crystal	space group	system	method	remark	isotropic ¹⁷⁷Hf hyperfine coupling a [MHz]	axial ¹⁷⁷Hf hyperfine coupling b (A∥ = a + 2b) [MHz]
monoclinic HfO₂	#14	Bi(Hf) defect, charge 0, spin 1/2, about C1 symmetry, nucleus: Hf with 7 O at 2.03 to 2.24 Å, 3.93 Å from the atom with the most spin	r²SCAN on HSE06 geometries	this charge is never the stable one; the isotropic part lacks core polarization	4.38	1.04